First-principles data

At the HSE level, NbPdZn2(110) (P4/mmm, #123) (d_slab = 4.1 Å) shows an electron work function of 4.31 eV.
At the DFT-LDA level, the (10-10) surface of In2S (P31m) (22.8 Å film) (remark: doubtful) shows an electron work function of 3.85 eV.
According to r²SCAN, the (110) surface of Ca4Mg (P-421c) (14.9 Å film) has an electron work function of 2.84 eV.
According to r²SCAN, LaIr4B4(001) (P4_2/n, #86) (d_slab = 5.9 Å) has an electron work function of 4.28 eV.
At the r2SCAN+D3(BJ) level, an atomically thin sheet of ZrNbSe4 (P2/m, #10) (1L) (remark: doubtful) shows an electron work function of 5.17 eV.
According to BEEF-vdW, a slab cut parallel to the (11-20) plane of MgSn2As2 (thickness ≈ 8 Å, indices referred to the ordered cell, Zn substituted for the outermost Sn) has an electron work function of 4.89 eV.
At the LDA+SOC level, a slab cut parallel to the (0001) plane of Au2Ag3 (parent-cubic {111} orientation, thickness of about 12 Å, with replacement of the outermost silver by copper) (remark: doubtful) shows an electron work function of 4.84 eV.
According to GGA-PBEsol, BaAg2Al2(100) (I4/mmm, #139) (d_slab = 6.7 Å) has an electron work function of 3.19 eV.
According to DFT-LDA, Ti2Pt3Zn2(10-11) (R-3m, #166) (d_slab = 11.2 Å) has an electron work function of 3.63 eV.
According to r²SCAN, PdGa3(100) (Cmcm, #63) (d_slab = 6.8 Å) has an electron work function of 4.18 eV.
At the r²SCAN level, MoPt2Cu(110) (P4/mmm, #123) (d_slab = 5.8 Å) shows an electron work function of 4.98 eV.
According to r²SCAN, Y3AgCu2(110) (P4/mmm, #123) (d_slab = 9.8 Å) has an electron work function of 3.29 eV.
According to r²SCAN, MgSc2Se(11-20) (R-3m, #166) (d_slab = 7.2 Å) has an electron work function of 3.19 eV.
At the DFT-LDA level, the (001) surface of CoCu2Al4 (C2/m) (8.0 Å film) shows an electron work function of 4.03 eV.
At the v2-sregTM level, an atomically thin sheet of MoVSe2Te2 (Pm, #6) (1L) (remark: doubtful) shows an electron work function of 5.57 eV.
According to r²SCAN, ScMo2Al4(101) (I4/mmm, #139) (d_slab = 8.2 Å) has an electron work function of 4.60 eV.
According to BEEF-vdW, Sc5AuAl4(110) (P4/mmm, #123) (d_slab = 9.5 Å) has an electron work function of 3.78 eV.
At the BLYP level, Ba6Mg2In(100) (Fmmm, #69) (d_slab = 9.1 Å) shows an electron work function of 0.92 eV.
According to HISS, NbWSi2C4(11-20) (P3m1, #156) (d_slab = 6.3 Å) has an electron work function of 4.36 eV.
According to GGA-PBEsol, the (010) surface of B4NP2As (Cm) (4.6 Å film) has an electron work function of 5.72 eV.
According to HSE, the (100) surface of Rh5Ge2Si (Pbam) (10.7 Å film) has an electron work function of 4.56 eV.
According to HSE, LaAu2Ag2(100) (I4/mmm, #139) (d_slab = 6.0 Å) has an electron work function of 3.48 eV.
According to HSE, PdNi4Cu4(110) (I4/mmm, #139) (d_slab = 10.7 Å) (remark: doubtful) has an electron work function of 4.31 eV.
According to r²SCAN, Sc2HfRu3(101) (P4/mmm, #123) (d_slab = 12.1 Å) has an electron work function of 3.53 eV.
According to r2SCAN+rVV10, Ru2Co3(110) (Immm, #71) (d_slab = 8.4 Å) has an electron work function of 5.05 eV.
At the HSE level, Sc2Au3Ag(110) (P4mm, #99) (d_slab = 5.0 Å) shows an electron work function of 3.84 eV.
At the HISS level, a slab cut parallel to the (001) plane of MoIrAl (approximately 11 Å in thickness, {10-10}-oriented in the parent hexagonal frame, germanium in place of the outermost aluminum) shows an electron work function of 5.32 eV.
At the HSE level, the (100) surface of TiNb7 (I4/mmm) (11.5 Å film) shows an electron work function of 4.66 eV.
According to GGA-PBEsol, Au3GeSb(010) (P-1, #2) (d_slab = 6.2 Å) has an electron work function of 4.61 eV.
According to r²SCAN, Y3CuO(100) (Cmcm, #63) (d_slab = 3.6 Å) has an electron work function of 2.86 eV.
At the DFT-LDA level, the (110) surface of ScTiCo2 (P4/mmm) (6.3 Å film) shows an electron work function of 4.19 eV.
At the r²SCAN level, Y4InSe3(100) (I4/mmm, #139) (d_slab = 11.6 Å) shows an electron work function of 3.26 eV.